{"formula": "orthorhombic ordered Nb3In0.25Al0.75", "sg": "Pmmm", "xc": "r²SCAN", "σ_abs/V for a small spherical nanoparticle in water at λ = 400–700 nm [μm²/μm³]": 11, "σ_abs/V for a small spherical nanoparticle in water at λ = 700–1350 nm [μm²/μm³]": 4.5}
{"formula": "tetragonal Se4 Sn4 Te1", "sg": "I4/m", "xc": "r2SCAN+rVV10", "formation energy per atom [eV atom⁻¹]": -0.36}
{"formula": "orthorhombic Fe4 Mn1 Si3", "sg": "Amm2", "xc": "r²SCAN", "main component Vzz of the EFG tensor at Mn [×10²¹ V/m²]": 1.27, "Mn quadrupolar asymmetry parameter ηQ": 0.59, "magnitude of the Mn quadrupole coupling constant [MHz]": 10.1, "highest nuclear quadrupole resonance frequency of manganese [MHz]": 2.87}
{"formula": "monoclinic Pt2 S6 Sb1", "sg": "C2/m", "xc": "r2SCAN+rVV10", "atomic volume [Å³/atom]": 20.8}